Simulation summary

compound & symmetry & case & theory & remark & smallest-magnitude principal component of A(²⁷Al) [MHz] & aluminum-27 A-tensor principal value ranked second by magnitude [MHz] & largest-magnitude principal value of the ²⁷Al hyperfine tensor [MHz] \\
\hline
alpha-Al2O3 & R-3c & Hf on Al's site next to Mg on Al's site, charge +1, spin 1/2, about C1 symmetry, nucleus: Al with 6 O at 1.85 to 1.96 Å, 1.94 Å from the atom with the most spin & hybrid DFT (HSE06) & the isotropic part lacks core polarization & -11.6 & -14.1 & -14.2 \\
HfZrO4 & Pc & Al on Zr's site next to N on O's site, polar orthorhombic phase, Hf and Zr in alternate (001) planes, charge +3, spin 1/2, on the O site with 1 Hf and 2 Zr at a mean 2.11 Å, about C1 symmetry, nucleus: Al with 4 O at 1.79 to 1.90 Å, 1 N at 1.94 Å, 1 Hf at 2.92 Å and 1 Zr at 2.92 Å, part of the defect, 1.94 Å from the atom with the most spin & hybrid DFT (HSE06) & the isotropic part lacks core polarization & 25.9 & 26.5 & 41.9 \\
wurtzite AlN & - & V$_{\mathrm{Al}}$–Ga$_{\mathrm{Al}}$ complex, charge -1, spin 1, about C1 symmetry, nucleus: Al with 4 N at 1.86 to 1.89 Å, 1.89 Å from the atom with the most spin & hybrid DFT (HSE06) & the isotropic part lacks core polarization & -11.4 & -13.2 & -13.6 \\